Computed values

We ran GGA-PBE on a (110) slab of Mg2 Pd1 Zn1 (space group P4/mmm, #123) (6.8 Å slab) and found that its N(E) within ~0.2 eV of E$_F$ is 0.335 states/eV per atom.

When an isolated sheet of S4 Ta1 Zr1 (space group P2/m, #10) (1 ML) is calculated with GGA-PBEsol, the N(E) within ~0.2 eV of E$_F$ is 0.367 states/eV per atom.

When a (001) slab of B31 manganese monophosphide (5.8 Å slab) is calculated with GGA-PBE, the N(E) within ~0.2 eV of E$_F$ is 0.806 states/eV per atom, the spin polarization around the Fermi energy is -34.85 % and the largest on-site spin moment is 2.341 μ_B.

When Re3Ni (space group P63/mmc) is calculated with PW91, the N(E) within ~0.2 eV of E$_F$ is 0.416 states/eV per atom.

When a (010) slab of C1 N2 Nb1 Zr2 (space group Imm2, #44) (9.0 Å slab) is calculated with r²SCAN (remark: doubtful), the N(E) within ~0.2 eV of E$_F$ is 0.345 states/eV per atom.

We ran GGA-PBE on a (001)-oriented film of nickel monoaluminide (approximately 10 Å thick, indexed in the ordered unit cell, with Ge on the outermost Al sites) and found that its N(E) within ~0.2 eV of E$_F$ is 0.767 states/eV per atom.

When a (110) slab of Al1 Si1 Y1 (space group Cmcm, #63) (7.4 Å slab) is calculated with WC, the N(E) within ~0.2 eV of E$_F$ is 0.577 states/eV per atom.

We ran GGA-PBE on a (010) slab of Ag2 Cu1 Sn1 (space group P2$_1$/m, #11) (6.8 Å slab) and found that its N(E) within ~0.2 eV of E$_F$ is 0.354 states/eV per atom.

We ran GGA-PBEsol on the (100) surface of RhAuPb4 (space group I422) (10.4 Å film) and found that its N(E) within ~0.2 eV of E$_F$ is 0.549 states/eV per atom.

We ran GGA-PBE on a (0001) slab of corundum-type dititanium trioxide (4.7 Å slab) and found that its N(E) within ~0.2 eV of E$_F$ is 0.661 states/eV per atom.

When Co1 Rh1 (space group C2/m, #12) is calculated with LDA, the N(E) within ~0.2 eV of E$_F$ is 1.443 states/eV per atom, the Fermi velocity averaged over the Fermi surface is 2.658 10⁵ m/s, the spin polarization around the Fermi energy is 8.15 % and the largest on-site spin moment is 1.563 μ_B.

When a (111) slab of bcc elemental thallium (16.1 Å slab) is calculated with GGA-PBEsol (remark: doubtful), the N(E) within ~0.2 eV of E$_F$ is 0.310 states/eV per atom.